Calculated properties

compound & space group & system & functional & remark & result \\
\hline
gas-phase dissociation SbHMe⁺ → SbH⁺ + CH3 & - & - & ωB97M-V//ωB97X-D3(BJ) & not checked against measurements & fragmentation energy at 0 K 2.82 eV \\
Ru(dmbd)(CO)3 adsorbed on Ru(0001) precovered with 3.8 NH per nm² & - & 1.59 nm² cell, dmbd: 2,3-dimethylbutadiene & RPBE//rev-vdW-DF2 & the same calculation in rev-vdW-DF2 missed its lab check on clean surfaces & adsorption energy, with more negative values meaning stronger binding -0.08 eV \\
wurtzite AlN:Hf with 6.25% cation-site substitution and 2.08% of cation sites vacant for charge compensation & - & (0001) film at +1% biaxial strain, one quasi-random Al44Hf3N48 cell, single domain & LDA & not checked against measurements & elastic tensor component C11 344 GPa; elastic tensor component C12 130 GPa; elastic tensor component C13 114 GPa; elastic tensor component C33 279 GPa; elastic tensor component C44 110 GPa \\
Nb–Re pair (neutral atoms, isolated) & - & lowest electronic state found, relative to the separate atoms & scalar-relativistic Hartree-Fock & not checked against measurements; lacks spin-orbit coupling, which matters here & interaction energy at a separation of 1.8 Å 4.436 eV; interaction energy at a separation of 2 Å 1.866 eV \\
gas-phase dissociative electron attachment e⁻ + SiH2(SMe2) → SiH(SMe2) + H⁻ & - & - & CCSD(T)//ωB97X-D3(BJ) & not checked against measurements & thermodynamic threshold energy at 0 K 2.52 eV \\
the aqueous conversion of [Ce(C10H12N2O8)(H2O)2]⁻ (distorted dodecahedral, doublet, ligand bound by 2 amine N and 4 carboxyl O) to [Ce(C10H12N2O8)(H2O)]⁻ (pentagonal bipyramidal, doublet, ligand bound by 2 amine N and 4 carboxyl O) & - & balanced by liquid water; ligand, in any protonation state: ethylenediaminetetraacetate & r2SCAN-D4/SMD//B3LYP-D4 with no outer waters & not checked against measurements; Ce's f orbital was held fixed, which can move it by several kJ/mol & ΔG°(25 °C) 2.1 kJ mol⁻¹ \\
Al & - & substitutional Ni (NiAl) & RPBE & the same calculation in PBEsol missed its lab check & Ω_rel -10.6 Å3; biaxial strain coefficient of the formation energy, (111) plane, tensile strain positive 54 meV/%; slope of defect formation energy vs. axial tensile strain, uniaxial stress in the [100] direction 15 meV/% \\
amorphous In-Ga-Zn-O (In:Ga:Zn = 5:1:6) & - & O atom (bonded to 2 In and 2 Zn; 2.94 Å from the defect) at an O vacancy (charge +2; the missing O was bonded to 3 In; nearest metals In at 2.3 Å, In at 2.5 Å, In at 3.0 Å, In at 3.2 Å and In at 3.3 Å) & LAK on r2SCAN geometries & such values missed their lab check; a learned potential made the glass; includes a lasting rearrangement of the glass & ¹⁷O quadrupole coupling C_Q (eQV_zz/h) -1.70 MHz \\
Ge-H oxidation of the Ge model cluster GeH(GeH3)2-H by HO2⁻(aq) & - & no further explicit waters, etchant at 1 mol/L, one-step oxidation & ωB97M-V/SMD//B3LYP-D4 & this method missed its lab check; probably too high, as this functional overestimates saddles with a long O-O bond; with so few waters the separated reactants lie too high, so the etchant seems too reactive & Gibbs energy of activation Δ‡G at 25 °C referenced to the separated reactants (Ge–O and H–O bond making, Ge–H and O–O bond breaking) 113.7 kJ mol⁻¹ \\
germanium (100) surface, initially bare with p(2×2) buckled dimers, with 12.5 × 10¹⁴ Br atoms/cm² adsorbed & - & reaction Br(g) → Br(surface), 1.28 nm² cell & RPBE//r2SCAN+rVV10 & r2SCAN+rVV10 missed its lab check on metals; a rebuilt layer, which a real surface needn't reach & mean energy change of the reaction on going from zero to this coverage -2.06 eV \\
wurtzite GaN with Mg replacing Ga at the 180° domain wall on (10-10) & - & the zigzag inversion boundary IDB*, charge -1, one defect per 197 Å² of wall, wall moving held flat & r2SCAN+rVV10 & not checked against measurements; uncorrected for its images' field, which can attract the wall & Ea for the wall step through the defect, easier direction 6.460 eV; domain-wall step barrier through the defect, harder direction 6.653 eV; maximum cumulative energy rise as the domain wall passes the defect, easier direction 6.812 eV; highest overall energy barrier for domain-wall motion past the defect in the harder direction 6.812 eV \\
short-circuited Mo(110)/Pca2_1-ZrO2(001)/Mo(110) heterostructure & - & 4 cation planes thick, bcc Mo strained to fit the film, abrupt single-domain model, polarization counted from cubic fluorite, polarity named as it started, at the interface that the polarization points away from & r2SCAN+rVV10 & not checked against measurements; the film didn't stay uniform, so its phase and any polarization are only the starting ones; the film reconstructed here & height of the first electrode layer above the film's outermost cations 2.77 angstrom; buckling Δz of the first electrode plane 0.30 angstrom; area-normalized Bader charge of the adjacent half-electrode 2.98 e/nm²; average Bader charge of the film's outermost O atoms -1.25 e; signed distance from the film's outermost cation plane to its outermost oxygen atom (outward positive) 1.54 angstrom \\
amorphous InGaZnO4 of low density (5.53 g/cm³) & - & In atom (bonded to 5 O; 3.98 Å from the defect) at an O vacancy (charge 0; the missing O was bonded to 1 In, 1 Ga and 1 Zn; nearest metals Zn at 1.4 Å, Ga at 1.7 Å, In at 1.9 Å, Zn at 2.8 Å and Zn at 3.4 Å) & r2SCAN & such values missed their lab check, which had only other elements; a learned potential made the glass & ¹¹⁵In quadrupolar coupling constant C_Q -255 MHz; ηQ 0.41 \\
monoclinic ZrO2(-111), hydroxylated (4.5 bridging OH per nm²) & - & HfCl4 adsorbed on a full inhibitor layer of (dimethylamino)trimethylsilane (bound by SiMe3(NMe2) + H* → SiC3H9* + C2H7N; 3.0 per nm²), less one molecule per cell,, 1.33 nm² cell & r2SCAN+rVV10 & not checked against measurements; includes a rearrangement of the surface & molecular ΔE_ads (negative for binding) -2.27 eV \\
L12 Al3Sc & Pm-3m & substitutional W impurity at the Sc site (WSc) & PBEsol & not checked against measurements & isotropic elastic dipole (positive for lattice expansion) -5.7 eV \\
TiSi & Pnma & free-standing 0.42 nm diameter [100] nanowire, 6 atoms per repeat, as Ti3Si3 & r2SCAN & not checked against measurements; partly reconstructed from the ideal cut; magnetic here, unlike the bulk, perhaps spuriously & formation energy per atom relative to the parent bulk crystal at 0 K 2.083 eV/atom; surface excess energy based on nominal area at 0 K 2.35 J/m² \\
reaction W((CH3)3CN)2(N(CH3)2)2(g) + 4 SiH3Cl(g) → WSi2(s) + 2 CH3C(CH2)CH3(g) + 2 CH3NCH2(g) + 2 SiCl2(g) + 5 H2(g) + 2 NH3(g) & - & - & RPBE//rev-vdW-DF2 & this method missed its lab check, putting depositions too far uphill & ΔEel for the reaction 3.02 eV; reaction free energy at 200 °C with each gas at 1 bar -2.71 eV; reaction free energy at 300 °C with each gas at 1 bar -3.81 eV; reaction free energy at 400 °C with each gas at 1 bar -4.92 eV \\
amorphous In-Zn mixed oxide with a molar In-to-Zn ratio of 1:5 & - & Zn atom (bonded to 4 O; 3.92 Å from the defect) at an O vacancy (charge +2; the missing O was bonded to 4 Zn; nearest metals Zn at 1.9 Å, Zn at 2.3 Å, Zn at 2.3 Å, Zn at 2.6 Å and Zn at 3.1 Å) & r2SCAN & such values missed their lab check; a learned potential made the glass; the sign means little, as η is near 1 & ⁶⁷Zn quadrupolar coupling constant C_Q -18.6 MHz; ηQ 0.97 \\
wurtzite AlN with 33.3% Y on the cation sublattice & - & (0001) film at +1% biaxial strain, one quasi-random Al32Y16N48 cell & r2SCAN & not checked against measurements & ε11^S (static, ⊥ c) 10.57; low-frequency dielectric constant for E ∥ c, clamped cell 14.45 \\
TiN/o-Hf0.5Zr0.5O2/TiN stack in short circuit ((001)-oriented Pca2_1 film, Ti-terminated (111) electrodes) & - & 8 cation planes thick, ordered alloy, rock-salt TiN strained to fit the film, abrupt single-domain model, polarization counted from cubic fluorite, with 1 O added for each outermost cation at its top interface, polarized toward the top interface & RPBE on r2SCAN+rVV10 geometries & not checked against measurements; the reference film became distorted at an interface; includes any change in the interface's reconstruction & formation energy of the O-rich interface from the stoichiometric one, referenced to O2 at 0 K without correction -4.48 eV per O added \\
Hf2Ni & I4/mcm & r2SCAN structure & r2SCAN + Boltzmann transport with a constant mean free path & not checked against measurements & orbital contribution to the transverse MR ratio (3-axis avg., B·λ = 100 T·nm) 4.4 %; orbital contribution to the transverse MR ratio (3-axis avg., B·λ = 1000 T·nm) 120 %; relative resistivity change from orbital motion in a longitudinal magnetic field, averaged over three axes at Bℓ = 100 T nm 2.3 %; relative resistivity change from orbital motion in a longitudinal magnetic field, averaged over three axes at Bℓ = 1000 T nm 40 % \\
hydroxylated wurtzite ZnO(0001), with 5.6 bridging OH per nm² & - & reaction O-H* + Sn(OMe)4 → O-Sn(OMe)3* + MeOH (first ligand exchange), 1.08 nm² cell & RPBE//r2SCAN+rVV10 & r2SCAN+rVV10 missed its lab check on barriers; the polar slab has an unscreened field & transition-state energy relative to the separated reactants -0.79 eV; Ea,rev (from adsorbed products) 0.12 eV \\
monoclinic HfO2 & - & substitutional Ba impurity at the Hf site (BaHf), net spin 1 μB at charge +1 and 0 μB at charge 0 & HISS & such values missed their lab check & luminescence band width at 0 K for capture of an electron by the defect with charge +1 0.59 eV \\
bare Rh(111) & - & surface Rh atom (bonded to 9 Rh, and to Cl of the adsorbate; level with the adsorbate-free surface's top heavy atom; one of 3 alike) beside the adsorbed product of the step MoO2Cl2 → MoO2Cl* + Cl*, coverage 1.01 per nm² & PBEsol ΔSCF on r2SCAN+rVV10 geometries & its lab check passed, but had no case like this; the product may have lower forms & Rh 3d5/2 core-level binding energy relative to EF (calibrated against one experimental peak) 306.89 eV; Rh 3d5/2 relative binding energy (substrate line set to zero) -0.33 eV \\
NH3-mediated hydrolytic Ge–Ge scission of Ge(GeH3)(OH)2-GeH3, a cluster model for germanium, in water & - & 3 further explicit waters, etchant at 1 mol/L, associative path & ωB97M-V/SMD//B3LYP-D4 & this method missed its lab check & relative electronic energy of the pre-reactive complex (separated reactants set to zero) -46.3 kJ mol⁻¹; TS1 electronic energy relative to infinitely separated reactants (Ge-O bond forming, H transferring) -7.8 kJ mol⁻¹; electronic energy of the first intermediate (adduct) relative to the separated reactants -17.7 kJ mol⁻¹; relative electronic energy of TS2 (Ge–Ge scission, separated reactants = 0) 29.1 kJ mol⁻¹; INT2 electronic energy relative to infinitely separated reactants (bond broken, new substituent on the central atom) 13.6 kJ mol⁻¹; E_elec(TS3, H transfer) − ΣE_elec(isolated reactants) 49.5 kJ mol⁻¹ \\
•O=Hf2 center near the interface of a-HfO2 with single-layer WS2 & - & 1.4 Å into the amorphous HfO2 from interface 2 & r2SCAN+rVV10 & one site in one model; one charge is only metastable; the same calculation in HSE06 missed its lab check & CTL (0/-1) referenced to the VBM of single-layer WS2 -0.30 eV \\
clean TiN(100) & - & etch step *NH + HF(g) → F (on 1 Ti) + *NH-H (HF splitting its H-F bond; once the site has reacted with 1 HF), 1.16 nm² cell & r2SCAN+rVV10 & - & r(N-H) at the TS, bond formed 1.37 angstrom; fluorine-hydrogen distance in the transition-state geometry, for the bond that breaks 1.11 angstrom; lower-bound estimate of the imaginary harmonic frequency at the transition state 557 1/cm \\
Si & - & N-Al pair (NSi–AlSi), charge -1, spin 1/2, about Cs symmetry, nucleus: Si with 4 Si at 2.35 to 2.36 Å, 5.84 Å from the atom with the most spin, mean of 2 alike & DD-PBE0 on HSE06 geometries & the isotropic part lacks core polarization & isotropic ²⁹Si hyperfine parameter A_iso -20.2 MHz; axial component b of the ²⁹Si hyperfine tensor (A∥ = a + 2b) -1.94 MHz \\
amorphous In-Ga-Zn-O (In:Ga:Zn = 4:1:1) & - & In atom (neighbours O at 2.13, 2.13, 2.18, 2.21 and 2.23 Å; H at 1.86 Å; nearest metal Ga at 3.13 Å; 1.86 Å from the defect) at an O vacancy holding one H (charge -1; as H on metal; the missing O was bonded to 3 In and 1 Ga; nearest metals In at 1.6 Å, In at 1.7 Å, In at 2.5 Å, In at 3.3 Å and In at 3.4 Å) & LAK ΔSCF on r2SCAN geometries & not checked against measurements; a learned potential made the glass; it may ionize in a larger cell; metals trap two of the electrons, and in HSE06 such forms are almost never as stable as charge +1; without the cell's charged background, about 0.2 eV higher per unit of positive charge & In 3d core-level shift (CLS) from the mean In binding energy in the pristine film -0.25 eV \\
dissociative electron capture by gaseous SiCl2(NH2) to give SiCl(NH2)⁻ and atomic chlorine & - & - & PBE0-D3(BJ)//ωB97X-D3(BJ) & not checked against measurements & thermodynamic threshold energy at 0 K 2.58 eV \\
low-cristobalite SiO2(101) with 4.9 single silanol groups per square nanometre & - & reaction O-Hf(NEtMe)3* + H2O + H2O → O-Hf(NEtMe)2(OH)* + HNEtMe + H2O (co-reactant's ligand exchange; following O-H* + Hf(NEtMe)4 → O-Hf(NEtMe)3* + HNEtMe; the grafted Hf is bonded to one O and one OH of the surface), 1.63 nm² cell & transition-state theory on r2SCAN+rVV10 & this method missed its lab check on barriers; the products lie above the transition state & log10 k (s⁻¹) for barrier crossing from the adsorbed state, 100 °C 8.5; log10 k (s⁻¹) for barrier crossing from the adsorbed state, 200 °C 9.0; log10 k (s⁻¹) for barrier crossing from the adsorbed state, 300 °C 9.4; log10 k (s⁻¹) for barrier crossing from the adsorbed state, 400 °C 9.6 \\
GaAs & - & substitutional O impurity at the As site (OAs), charge -1, O relaxed off the site & PBEsol & from a small supercell, whose images affect the defect strongly; rough, as an atom is too loosely held to be harmonic & smallest eigenvalue of the on-site force-constant matrix of O 1.7 eV/Å²; on-site IFC of O (intermediate axis) 9.9 eV/Å²; on-site spring constant k_max of oxygen in the direction of greatest stiffness 15.0 eV/Å² \\